Simulation summary

PbRe2O6 [R-3m], +2.4% uniaxial strain along [0001], other dimensions held by r2SCAN (remark: doubtful) -> mean density of states in a window of roughly ±0.4 eV centred on E_F 0.387 states/eV per atom
cubic perovskite RbGeI3, on the lattice of CsGeI3 by HSE06@PBE -> calculated minimum direct band gap 0.837 eV
ordered W0.5Mo0.5Te2, 2D slab, -1.6% biaxial strain in its plane by PET-OMat-S (machine-learned potential) -> strain energy 6.310 meV per atom, mean in-plane stress (σ_xx + σ_yy)/2 (negative in compression) -1.752 N/m
Fe2Co3Ni3 [P4mm], +1.5% biaxial strain in the (001) plane by PBEsol -> volume per atom 10.7 Å^3/atom
gamma-HMnO2, at 8 GPa by WC -> magnetization M 0.00 μB/atom
Au2I3 [R-3c], at 8 GPa by PBE -> mean density of states in a window of roughly ±0.2 eV centred on E_F 0.698 states/eV per atom
FePt2Ni [P4/mmm] by PBE -> magnetization M 1.18 μB/atom
B2 ZrRu [Pm-3m] by MS2 -> mean density of states in a window of roughly ±0.2 eV centred on E_F 0.270 states/eV per atom, Fermi-surface average of v_F 7.059 10⁵ m/s
Sc2Ge2Te5 [P-3m1] by LDA -> wavenumber of the lowest-lying optical phonon at the Brillouin zone centre (negative if imaginary) 38.68 cm^-1
S [P3221], -0.75% biaxial strain in the (0001) plane by r2SCAN+D4 -> electron effective mass 0.63 m_e
Mg4HfSiO8 [C2/m], -1% uniaxial strain along [010] by SCAN -> volume per atom 10.5 Å^3/atom
LiPdGaCl6 [P-31c] by PBEsol -> volume per atom 19.5 Å^3/atom
B3AlN3As [P3m1] by r2SCAN -> E_form -0.77 eV/atom
InGaAlN3 [Cc], +1.2% biaxial strain in the (100) plane by PBEsol -> d_max from N to its first coordination shell 2.177 Å, ε_⊥ (normal to the (100) plane) -0.823 %
HgZn5Se6 [Pm], -1% biaxial strain in the (001) plane by SevenNet-l3i5 (machine-learned potential) -> strain energy 1.520 meV per atom, avg. in-plane stress (+ = tension) -0.995 GPa
ordered In0.5Ga0.5P [Amm2] by PBEsol -> density 4.518 g/cm3, mean nearest-neighbour distance 2.410 Å, unit-cell edge length a 8.011 Å, cell length b 8.000 Å, c 11.31 Å
Na2KScF6 [Fm-3m] by PBEsol -> E_form -3.08 eV/atom
ordered Ga0.875Al0.125As [Cm], -1% biaxial strain in the (100) plane by PBE -> electron effective mass 0.03 m_e
Sr2ZrTiO6 [I4/m], +1% uniaxial strain along [001] by r2SCAN (remark: without LO-TO splitting) -> highest-frequency Γ mode without LO–TO splitting 812 cm^-1
Au [Im-3m] by RPBE -> calculated band-gap energy 0.00 eV [observed: Au (Fm-3m): band gap 0 eV (a metal, no gap)]
KAg2PS4 [I-42m], at 4 GPa by PBEsol -> wavenumber of the lowest-lying optical phonon at the Brillouin zone centre (negative if imaginary) 12.45 cm^-1
chalcopyrite MgSiN2, -2.4% biaxial strain in the (001) plane by r2SCAN+D4 -> volume per atom 10.3 Å^3/atom
Na6PBi [P-6m2], +2.25% biaxial strain in the (0001) plane by WC -> wavenumber of the lowest-lying optical phonon at the Brillouin zone centre (negative if imaginary) 54.58 cm^-1
ZnRuP2 [R3m], +0.8% biaxial strain in the (0001) plane by PBEsol -> volume per atom 18.6 Å^3/atom
Mn5NiSnGe [Amm2] by BLYP (remark: doubtful: it includes the strain energy of another functional's geometry) -> E_form 0.20 eV/atom
ordered Ga0.5Al0.5N [P3m1], +2% biaxial strain in the (0001) plane, other dimensions held by PBEsol -> reciprocal of the direction-averaged inverse hole effective mass 0.596 m_e, strain energy 12.66 meV per atom, avg. in-plane stress (+ = tension) 9.072 GPa
CoPt3Ni2Si3 [P3m1] by r2SCAN -> volume per atom 14.1 Å^3/atom
ordered ZnS0.5Se0.5 [P-4m2] by HSE03 -> calculated minimum direct band gap 2.622 eV
In2HfSiO7 [Cm] by SevenNet-l3i5 (machine-learned potential) -> E_form -2.38 eV/atom
Be2YN2Cl [P-6m2] by GW (G0W0@LDA) -> calculated band-gap energy 2.78 eV
CaI2 [Pnnm], +1.6% uniaxial strain along [010], other dimensions held by PBEsol -> strain energy 0.909 meV per atom, stress along the uniaxial loading direction (positive for tension) 0.452 GPa
MnFe4Ni11 [Cm], +2.4% biaxial strain in the (010) plane, other dimensions held by PBE -> mean nearest-neighbour distance 2.522 Å, shortest Mn nearest-neighbour distance 2.547 Å, d_max from Mn to its first coordination shell 2.638 Å